Simulation summary

Within r2SCAN meta-GGA, Cu2Y in Imma (NM calculation) is found to have a shear modulus of 18.5 GPa and a Young's modulus of 51.8 GPa.

RuSr2IO6 in R-3 was studied in r2SCAN meta-GGA, where its volume equals 15.7 Å³ per atom.

Sn3AlSb3 in P3m1 was studied in r2SCAN+rVV10, where its volume equals 29.0 Å³ per atom.

RhSc3B2 in Pmmm was studied in r2SCAN meta-GGA, where its volume equals 14.7 Å³ per atom.

Within HSE06 hybrid DFT, pyrochlore yttrium dititanate in Fd-3m is found to have a computed band gap of 4.50 eV.

Within r2SCAN meta-GGA, ReMnN2 in R3m is found to have a shear modulus of 95 GPa and a Young's modulus of 252 GPa.

Within r2SCAN+rVV10, TlCu2AsS4 in I-42m is found to have a volume of 20.7 Å³ per atom.

Within HSE06 hybrid DFT, IrCa3LiO6 in R-3c is found to have a computed band gap of 1.47 eV.